First-principles data

At the r2SCAN level, the Nb_Hf defect in hafnium carbide HfC in Fm-3m shows a Bader charge on Nb of 1.93 e, a magnetic moment on the Nb atom of 0 μ_B, a relaxation volume of -3.0 Å^3 and a shortest niobium-carbon distance of 2.28 Å. According to r2SCAN+rVV10, one Nb atom on a free-standing octahedral (1T) HfS2 monolayer missing one S atom from the upper face and a nearest S atom from the lower face (where it lands) has a Bader charge of Nb of 0.16 e, a r_min(Nb–S) of 2.42 Å and a r_min(Nb–Hf) of 2.79 Å. According to r2SCAN, Nb on Pd's site in amorphous Pd80Si20 (mean over sites) (remark: a learned potential made the glass) has a Bader charge of Nb of 1.46 e, a volume enclosed by the zero-flux surfaces around Nb of 13.0 Å^3, a magnetic moment on Nb of 0 μ_B and a dNN of Nb of 2.61 Å. At the r2SCAN level, the Nb_Os defect in Os in P6_3/mmc shows a Bader charge on Nb of 1.43 e, a magnetic moment on the Nb atom of 0 μ_B, a relaxation volume of 3.3 Å^3 and a shortest niobium-osmium distance of 2.70 Å. According to r2SCAN, brittle cleavage along a (111) sheet of Nb solutes occupying Rh lattice sites in Rh in Fm-3m (4.0 Nb per nm² or 1 per 4 primitive cells of the plane, neutral cell, cut between atomic planes 2.19 Å apart, with Nb on the relaxed surface after cleaving) (remark: r2SCAN probably overstates the clean faces' magnetism) has a Bader charge on Nb of 1.35 e, a shortest niobium-rhodium distance of 2.646 Å and a height of niobium relative to the outermost substrate atom of -0.01 Å. At the r2SCAN level, niobium interstitial migration in molybdenum nitride MoN in Pnma (axes b < c < a) shows a Bader charge on Nb in the most stable configuration of 1.80 e, a local magnetic moment on Nb in the most stable configuration of 0 μ_B, a ΔV_rel (ground state) of 24.9 Å^3, a minimum Nb-N distance in the ground state of 2.15 Å and a minimum Nb-Mo distance in the ground state of 2.68 Å. According to r2SCAN, vacancy-mediated niobium diffusion in molybdenum phosphide MoP in P-6m2 (on Mo's site, paired with a vacancy of Mo) (remark: a structure wasn't relaxed in its final electronic state) has a Bader charge on Nb in the most stable configuration of 1.27 e, a local magnetic moment on Nb in the most stable configuration of 0 μ_B, a ΔV_rel (ground state) of 0.2 Å^3, a minimum Nb-P distance in the ground state of 2.48 Å and a minimum Nb-Mo distance in the ground state of 3.19 Å.